First-principles data

AlNbMoO7 (Pnma) / r²SCAN+rVV10 / formation energy per atom -2.6 eV atom⁻¹
ScIn₃O₃ (C2/m, #12) / r2SCAN / formation energy per atom -1.9 eV atom⁻¹
TiV₂O₆ (C2/m, #12) / r²SCAN+U / formation energy per atom -2.7 eV atom⁻¹
Y₂MgO₄ (P4/mmm, #123) / r2SCAN / calculated energy band gap 2.0 eV